Computed values

At the DFT (r2SCAN) level, Ti3AlO (Pm-3m) shows an E_f of -1.30 eV/atom.
At the r²SCAN+rVV10 with independent particles and r²SCAN+rVV10's gap level, CsMg₂BiH₂ (P3̄m1) shows an independent-particle electronic dielectric constant of 6.14 and a polarization anisotropy of the absorption onset of 0.58 eV.
According to r²SCAN+rVV10, strontium zinc oxysulfide (P6₃mc) has a crystal density of 4.36 g/cm^3, an E_compound − E_competing phases of 47 meV atom⁻¹ and a cohesion energy of 4.42 eV/atom.
At the a calculation of effective masses (r²SCAN on HSE06+D3's structure, without spin-orbit coupling) level, stannic sulfide (Pc) shows a hole effective mass in the lightest direction of 0.62 m_0, a splitting between the top two valence bands at the VBM of 0.00 eV, a minimum CB to CB+1 separation ΔE_min around the CBM of 0.00 eV, a minimum VB1–VB2 splitting over states near the VBM of 0.00 eV, an energy of the lowest opposite-spin conduction state above the conduction band minimum of 0.00 eV and a splitting between the spin-up and spin-down valence band maxima of 0.00 eV.
At the DFT (r2SCAN) level, Nb6CdSb (Pm-3) shows a magnetic moment of 0.00 μB/atom.
According to r²SCAN+rVV10, bismuth(III) chloride (Pnma) has a magnetic moment of 0.00 μB/atom.
At the hybrid DFT (HSE06) level, gold dichloride (P1̄) shows a calculated E_g^dir of 1.75 eV.
According to isotropic Eliashberg theory in PBEsol, ZrTa2Mo (Fm-3m) has an isotropic Eliashberg T_c of 12.0 K.
According to r²SCAN+rVV10, Cd2NF (I41/amd) has a volume per atom of 14.2 Å³/atom.
According to r²SCAN+rVV10, NiSnS₂Br₂ (R3̄m) has a conduction-band effective mass of 0.57 m_0.
Experimentally, LiGaO2 (Pna21) has a band gap of 5.2 eV. According to hybrid DFT (HSE06), alpha-LiGaO2 (R-3m) has a calculated E_gap of 5.92 eV.
At the DFT (r2SCAN) level, NaFe₂As₂ (I4/mmm) shows a largest site-resolved magnetic moment of 2.88 Bohr magnetons, a saturation magnetisation μ_0M_s of 0.00 T and an absolute DOS spin polarization at E_F of 0.0 %.
According to r²SCAN+rVV10, β-cadmium(II) oxalate has a minimum optical vibrational frequency of 83 1/cm, a highest phonon frequency at Γ with the non-analytical term correction of 1744 1/cm, a total hyperbolic bandwidth of 374 1/cm and a lowest polar phonon frequency of 83 1/cm.
According to DFT (r2SCAN), LiCuMgS₂ (P3m1) has an E_f of -1.14 eV/atom.
At the r²SCAN+rVV10, for the best-conducting or the mean polarisation level, NbSe3 (Immm) shows a ħω_p of the lowest plasmon (most conductive polarisation or polarisation average) of 20.13 eV.
At the DFT (r2SCAN) level, V₂WRu₂Si (P3̄m1) shows a crystal density of 10.71 g/cm^3, a cohesion energy of 6.23 eV/atom and a density of states at the Fermi energy of 0.215 per eV per atom.